DFT results

With DFT (PBEsol), we obtain for the V_Te^0 defect (site 3 of 8) in ZnCd7Te8 in P3m1 (48-atom cell) a computed widest gap near the Fermi level of 0.666 eV and a computed gap between filled and empty levels of 0.666 eV.
With revPBE0, we obtain for Fe2MgO4 in P2/m (remark: doubtful: a label or description may not fit the structure that was computed) a computed widest gap near the Fermi level of 4.886 eV, a computed gap between filled and empty levels of 4.886 eV and a largest spin moment on one atom of 3.993 μB. Experimentally, Fe2MgO4 (spinel, Fd-3m) has an ordered moment of 3.89 μB (for Fe, Fe3+ on tetrahedral A site, 14 mol% Mg on A sites, neutron diffraction).